Computed values

## Ga2ZnGeN4 (I-42m), under biaxial strain of +4.5% in the (001) plane
DFT-PBEsol results
lowest optical phonon at the zone centre (negative if imaginary): 169.8 cm⁻¹
mean lattice thermal conductivity at 300 K: 55.50 W/(m K)
lattice thermal conductivity across the c axis at 300 K: 54.79 W/(m K)
mean lattice thermal conductivity at 300 K with a single isotope of each element: 59.38 W/(m K)